Computed values

r²SCAN gives the 193Ir Mössbauer spectrum of CaGaInIr (space group Cmc2_1, orthorhombic) a quadrupole splitting ΔE_Q of Ir of 1.48 mm/s, a V_zz(Ir) of 9.55 ×10²¹ V/m² and an Ir-site field-gradient asymmetry parameter of 0.17. r2SCAN + spin-orbit coupling gives AgNiSe2 (space group P6_3/mmc, hexagonal) a magneto-crystalline anisotropy energy density K_MCA of 0.20 MJ/m³. r²SCAN gives the 193Ir Mössbauer spectrum of CoCrIrMo (space group Pmmm, orthorhombic) a quadrupole splitting ΔE_Q of Ir of 0.59 mm/s, a V_zz(Ir) of 3.41 ×10²¹ V/m² and an Ir-site field-gradient asymmetry parameter of 0.88. r2SCAN+rVV10 gives BaSnS2 (space group Pm) a Ba root mean square displacement (1D RMSD) at 298 K of 0.102 Å, a Sn root mean square displacement (1D RMSD) at 298 K of 0.115 Å and a S root mean square displacement (1D RMSD) at 298 K of 0.112 Å. r2SCAN+rVV10 gives HgCdCl2 (space group R-3m) a V_zz(Hg) of 3.58 ×10²¹ V/m², a Hg-site field-gradient asymmetry parameter of 0.00, a magnitude of the Hg quadrupole coupling constant of 33.5 MHz and a maximum mercury nuclear quadrupole resonance (NQR) frequency of 16.7 MHz. r2SCAN+rVV10 gives Cmc21 ZrGeTe4(010) on R3m Sb2TeSe2(0001) an interface dipole potential step ΔV of 0.08 eV. r²SCAN gives the 197Au Mössbauer spectrum of Al3AuHf4 (space group Pmm2, orthorhombic) a quadrupole splitting ΔE_Q of Au of 4.07 mm/s, a V_zz(Au) of 38.4 ×10²¹ V/m² and an Au-site field-gradient asymmetry parameter of 0.00. r2SCAN + spin-orbit coupling gives MnZn2 (space group P-62m) a magneto-crystalline anisotropy energy density K_MCA of -0.65 MJ/m³ and an anisotropy energy E_ani of -0.17 meV per magnetic atom. HSE06 + spin-orbit coupling predicts that an AlAs/GaPSb (25% Sb) heterostructure, pseudomorphic on GaAs(001) (remark: the electron barrier from the first layer into the second and hole barrier from the first layer into the second missed their lab checks) has an E_c(second layer) - E_c(first layer) of 0.219 eV. r2SCAN + spin-orbit coupling predicts that Ba3Bi2Te2S4 (space group R-3m) (remark: The undoped crystal's own electrons and holes change the coefficient by 10 μV/K or more up to 10¹⁸ per cm³ at 300 K, up to 10¹⁹ at 600 K and up to 10²⁰ at 900 K, and the second set's often at heavier doping and lower temperature too. Those values, of which some even have their sign reversed, hang on the gap, and on giving electrons and holes the same relaxation time. r2SCAN usually makes a gap too narrow. HSE06 gives these bands a gap of 0.33 eV) has an intrinsic c-axis conductivity per unit relaxation time (σ_c/τ) at room temperature of 0.00019 ×10¹⁸ per Ω m s, an intrinsic c-axis conductivity per unit relaxation time (σ_c/τ) at T = 600 K of 0.0013 ×10¹⁸ per Ω m s and an intrinsic c-axis conductivity per unit relaxation time (σ_c/τ) at T = 900 K of 0.0022 ×10¹⁸ per Ω m s. r2SCAN+rVV10 with HSE06 band edges gives the PbO(001)/TiN(001) interface a Schottky barrier Φ_n of 0.10 eV. r²SCAN gives melt-quenched amorphous Mg53Mo26Ni21 (at.%) (remark: a learned potential made the glass) a modulus of elasticity of 60.796 GPa.